Computed values

According to DFT (PBEsol), Ta diffusion along the Σ5 (001) twist grain boundary in fcc Rh (remark: the same calculation in r2SCAN missed its lab check) has a migration barrier of the pair of substitutional Ta and a vacancy on Rh sites (along [310]) of 0.74 eV and a migration barrier of the pair of substitutional Ta and a vacancy on Rh sites (along [-130]) of 0.74 eV.